## Chevrel phase InMo6S8, (01-12) slab, S termination above half a layer of S and Mo
r²SCAN results
direction-averaged surface stress (tensile positive): 0.1 N/m

## NbCl4 (C2/m), (001) surface, ending in 2 Cl over Cl
r2SCAN+rVV10 results
direction-averaged surface stress (tensile positive): -0.1 N/m

## Zr8C3N2 (C2/m), (221) surface, ending in Zr8C3N2 over Zr8C3N2
r²SCAN results
direction-averaged surface stress (tensile positive): 2.5 N/m

## Y5MgZn4 (P4/mmm), (101) surface, ending in YZn over YZn and YMg
r²SCAN results
direction-averaged surface stress (tensile positive): 0.8 N/m

## Pr5Ni6In11 (Cmmm), (100) surface, ending in 3 In over In
r²SCAN results
direction-averaged surface stress (tensile positive): 1.4 N/m

## cubic Nd3Au3Bi4 (I-43d), (100) slab, half a layer of Nd2Au2 termination above 2 Bi
r2SCAN+rVV10 results
remark: 4f levels left out
direction-averaged surface stress (tensile positive): 1.1 N/m

## orthorhombic NbRh (Pmma), (101) slab, Rh termination above Nb
r²SCAN results
direction-averaged surface stress (tensile positive): 2.5 N/m

## orthorhombic MnRu6Si5 (Cmmm), (100) slab, MnRu6Si5 termination above MnRu6Si5
r²SCAN results
direction-averaged surface stress (tensile positive): 4.1 N/m

## tetragonal Ta4NiP (P4/mcc), (101) slab, 2 Ta termination above NiP
r²SCAN results
direction-averaged surface stress (tensile positive): 3.2 N/m

## hexagonal LiYGa4 (P-6m2), (0001) slab, half a layer of Li termination above Ga
r²SCAN results
direction-averaged surface stress (tensile positive): 0.9 N/m

## tetragonal HfTaN (P4/nmm), (100) slab, HfTaN termination above HfTaN
r²SCAN results
direction-averaged surface stress (tensile positive): 2.8 N/m

## CdSiAs2 (P-4m2), (100) surface, ending in half a plane of SiAs over CdAs
r²SCAN results
direction-averaged surface stress (tensile positive): 1.0 N/m

## RuAl6 (Cmcm), (110) surface, ending in Al over 2 Al
r²SCAN results
direction-averaged surface stress (tensile positive): 2.6 N/m

## KBiO2 (C2/c), (010) surface, ending in K over Bi
r²SCAN results
direction-averaged surface stress (tensile positive): 0.6 N/m

## TbNiAl2 (Cmcm), (001) surface, ending in Al over TbNi
r²SCAN results
direction-averaged surface stress (tensile positive): 1.2 N/m

## orthorhombic LaNb2N3 (Immm), (010) slab, LaNb2N3 termination above LaNb2N3
r²SCAN results
direction-averaged surface stress (tensile positive): 2.1 N/m